First-principles data

Task: estimate the HSE06 (relaxed in HSE06) result for substitutional N at the O site in amorphous InGaZnO4 (at an O site originally bonded to Ga at 1.85 Å, Ga at 1.86 Å, Zn at 2.11 Å) (remark: a learned potential made the glass; not checked against measurements, and a related check on crystals missed; one site in one model; includes a lasting rearrangement of the glass).
Answer: transition level ε(+/0) measured down from the CBM 0.67 eV, transition level ε(+/−) measured from the VBM 1.62 eV and transition level ε(+/0) measured from the VBM 1.73 eV